Mo(CO)₆/SiH₃CH₃ thermal ALD of Mo₅Si₃ (Mo(CO)₆ dosed first) on Si-terminated Mo₅Si₃(110), doses: 10 Pa for 2 s then 100 Pa for 10 s, with 5 s purges; a mean-field microkinetic model on r2SCAN+rVV10//rev-vdW-DF2 (worse than guessing on published processes) (remark: this model missed its lab check; growth from the precursor alone may be false; the model has no sink for the precursor's carbon, so any that stays limits growth; saturation is unsure, as dense layers rebuild the surface; no growth of Mo5Si3, with solid C favoured; that may be false, as this functional puts deposition too far uphill); net Mo growth per cycle at 400 °C: 0.00 atoms/nm²; net Si growth per cycle at 400 °C: 0.00 atoms/nm²
thermal MoSi₂ ALD on the Si termination of hexagonal MoSi₂(101̄1) with MoBr₄ in the first half-cycle and SiH₃CH₃ in the second, doses: 10 Pa for 2 s then 100 Pa for 10 s, with 5 s purges; a mean-field microkinetic model on r2SCAN+rVV10//rev-vdW-DF2 (worse than guessing on published processes) (remark: this model missed its lab check; growth from the precursor alone may be false; some by-products' volatility is assumed; saturation is unsure, as dense layers rebuild the surface; no growth of MoSi2, with solid MoBr2 favoured; that may be false, as this functional puts deposition too far uphill); net Mo growth per cycle at 100 °C: 0.00 atoms/nm²; net Si growth per cycle at 100 °C: 0.00 atoms/nm²
thermal ALD of Mo on Mo(111) from MoCl4, then B2H6, doses: 10 Pa for 2 s then 100 Pa for 10 s, with 5 s purges; a mean-field microkinetic model on optB88-vdW//rev-vdW-DF2 (worse than guessing on published processes) (remark: this model missed its lab check; saturation is unsure, as dense layers rebuild the surface; self-limited growth, with solid MoB2 favoured); net Mo growth per cycle at 200 °C: 0.37 atoms/nm²